First-principles data

[rev-vdW-DF2] CoCp(CO)2 adsorbed on bare Cu(111), adsorbed as the whole molecule, 1.14 per square nanometre: shortest C-Cu bond length between adsorbate and surface = 2.03 angstrom